Within ωB97X-D3(BJ), the transition state of the gas-phase reaction Hf(CH3O)(MeCp)2(CH3) + SiH(NH2)3 → HfH(CH3O)(MeCp)2 + Si(CH3)(NH2)3 (singlet path; second reactant: a molecular model of a hydride on nitride; surface modeled: silicon nitride) is found to have an absolute value of the imaginary frequency of 91 1/cm, a length of the additional Hf-Si bond between the two reactants of 3.16 Å, a Hf–Si Mayer BO (additional inter-reactant bond) of 0.25 and a Hirshfeld partial charge summed over the first reactant's atoms of 0.20 e. Within ωB97X-D3(BJ), the transition state of the gas-phase reaction Si(CH3)3(NHSi(CH3)3) + cyclo[OSiH2OSiH2OSiH2] → Si(CH3)3(NHSiH2OSiH2OSiH2OSi(CH3)3) (singlet path; second reactant: a molecular model of a siloxane ring of three Si; surface modeled: silica) is found to have an absolute value of the imaginary frequency of 81 1/cm and a Hirshfeld partial charge summed over the first reactant's atoms of 0.17 e.